Calculated properties

When tetragonal CaCu2O4 (I41/a) is calculated with r2SCAN, the mean Ca on-site force constant is 120 N/m, the mean Cu on-site force constant is 409 N/m and the mean O on-site force constant is 226 N/m.
When tetragonal SrAu4Cd2 (I4/mmm) is calculated with PBEsol + SOC, the ρ (I ∥ a) at 300 K is 12 uOhm cm and the resistivity parallel to c at 300 K is 17 uOhm cm.
When the La 3d level in tetragonal LaIr4B4 (P42/n) (reference: fcc lanthanum, in space group 225) is calculated with r2SCAN, the core-level binding energy shift is 0.23 eV, the initial-state component of the XPS chemical shift is -0.70 eV and the final-state screening contribution to the chemical shift is 0.93 eV.
When monoclinic Ag2SiTe3 (Cc) is calculated with r2SCAN + SOC (remark: The undoped crystal's own electrons and holes change the coefficient by 10 μV/K or more up to 10¹⁸ per cm³ at 600 K and up to 10¹⁹ at 900 K, and the second set's often at heavier doping and lower temperature too. Those values hang on the gap, and on giving electrons and holes the same relaxation time. r2SCAN usually makes a gap too narrow. HSE06 gives these bands a gap of 0.94 eV), the Seebeck coefficient at zero doping and T = 300 K is -530 uV/K, the Seebeck coefficient at zero doping and T = 600 K is -261 uV/K and the Seebeck coefficient at zero doping and T = 900 K is -135 uV/K.
When hexagonal Nd3NiGaS7 (P63) (temp. 600 K) is calculated with r2SCAN, the intragrain lattice thermal conductivity along a for a grain size of 100 nm is 0.68 W/mK, the single-grain lattice thermal conductivity κl (b axis, 100 nm grain) is 0.68 W/mK and the phonon thermal conductivity in the c direction inside one 100 nm grain is 1.1 W/mK.
We ran r2SCAN+U and HSE06 on inverse spinel NiFe2O4 (Imma) and found that its maximum polar-mode LO frequency ωLO is 707 cm^-1.
We ran r2SCAN+rVV10 and r2SCAN on hexagonal LiBaSb (P63/mmc) and found that its Fröhlich coupling constant α for electrons is 1.23, its polaron binding energy for electrons is 22 meV, its electron polaron mass is 0.49 m₀, its Fröhlich electron-phonon coupling parameter for holes is 1.01, its hole-polaron binding energy Eb is 18 meV and its m* (hole polaron) is 0.38 m₀.
We ran r2SCAN+rVV10 on Ba3TeSe2 (P-3m1) (at 300 K) and found that its force from third-order IFCs as % of that from second-order IFCs at classical thermal displacements is 21, its 4ph percentage of the scattering rate of heat-carrying modes is 15 and its percentage of lattice thermal conductivity from wave-like tunnelling is 2.